{"compound": "orthorhombic PbSnS2(110) surface", "space_group": "Pmc2_1", "system": "14.8 Å film", "method": "DFT (LDA)", "calculated band-gap energy [eV]": 1.14, "experimental value": "bulk PbSnS2 (Pnma): optical gap = 1.05 eV"}
{"compound": "trigonal PbGe7", "space_group": "P3m1", "system": "neutral Va_{Ge} (site 2 of 7), 32-atom cell, Pb-rich", "method": "DFT-PBEsol", "E_f [eV]": 1.95}